* Ga3As2Sb (space group #31): DFT-PBEsol minimum optical phonon frequency ω_min at the Γ point (imaginary modes negative) 46.85 1/cm, average κL at room temperature 16.35 W/(m K), directionally averaged lattice thermal conductivity at room temperature without isotope scattering 16.58 W/(m K)
* Eu4AgAs (space group Cmmm): SOGGA (remark: doubtful) electronic DOS in a window of about ±0.2 eV centered on the Fermi energy 1.546 states/eV per atom
* B2AsSb (space group #115), uniaxial strain ε = -0.75% along [001]: PET-OMat-S (machine-learned potential) mean atomic volume 16.1 Å3/atom
* Hf4InC2Se (space group #187): DFT-r2SCAN ρph(300 K) in the ab plane 11.95 μΩ-cm, e-ph resistivity at room temperature (I ∥ c) 33.25 μΩ-cm, electron-phonon coupling constant λ 0.128, electron MFP at room temperature 21.61 nm
* AgCuAl2 (space group #8): DFT-HSE06 calculated E_gap 0.00 eV
* LiNbOsPb (space group #216): SevenNet-l3i5+D3(BJ) (machine-learned potential) (remark: without LO-TO splitting) highest optical phonon frequency at Γ 351 1/cm
* AlP (space group P-6m2): DFT-r2SCAN electronic DOS in a window of about ±0.2 eV centered on the Fermi energy 0.273 states/eV per atom, Fermi velocity averaged over the Fermi surface 12.33 10⁵ m/s, energy relative to zinc blende 611.6 meV/atom
* Pt3CuAl2 (space group P3m1): DFT-HSE06 minimum optical phonon frequency ω_min at the Γ point (imaginary modes negative) 33.16 1/cm
* Rb2Mg2PSb (space group #99): DFT-PBEsol mean atomic volume 29.5 Å3/atom
* Sr3Mg2CoO6 (space group #5): AM05 mean atomic volume 15.3 Å3/atom
* Zn3Se2O (space group #36): DFT-PBEsol longitudinal acoustic velocity (polycrystalline average) 4.713 km/s, polycrystalline transverse sound velocity 2.363 km/s, θD from elastic constants 300.7 K
* CoB (space group #141): TM electronic DOS in a window of about ±0.2 eV centered on the Fermi energy 0.665 states/eV per atom